Calculations on the reaction O-[C3H9Si]* + MoCl5 → O-MoCl4* + [C3H9Si]Cl at a full inhibitor layer of (dimethylamino)trimethylsilane (bound by SiMe3(NMe2) + H* → SiC3H9* + C2H7N; 2.8 per nm²) on amorphous SiO2 with 4.1 OH/nm² (simulation cell cross-section 1.45 nm²) with rev-vdW-DF2//r2SCAN+rVV10 (remark: not checked against measurements; one patch of a glass that a learned potential made; the slab has a lower form) yield a transition-state energy (relative to the separated reactants) of 1.22 eV, an activation barrier (from the adsorbed state) of 1.73 eV, a reaction energy (from the separated reactants to the adsorbed products) of 0.03 eV and a reaction energy (from the separated reactants to the separated products) of 0.23 eV.
Calculations on the reaction O-H* + Mo(NtBu)2(NMe2)2 → O-Mo(NtBu)2(NMe2)* + HNMe2 (Mo(NtBu)2(NMe2)2 = bis(tert-butylimido)bis(dimethylamido)molybdenum) at a full inhibitor layer of aniline (bound by aniline + OH* → C6H6N* + H2O; 4.5 per nm²), less one molecule per cell, on amorphous Al2O3 with 7.2 OH/nm² (simulation cell cross-section 1.11 nm²) with optB88-vdW//r2SCAN+rVV10 (remark: not checked against measurements; from a constrained structure, not a true saddle; one patch of a glass that a learned potential made; the slab has a lower form) yield a transition-state energy (relative to the separated reactants) of 5.04 eV and a shift of the transition-state energy by the inhibitor (inhibited less uninhibited surface, each at its best site) of 6.32 eV.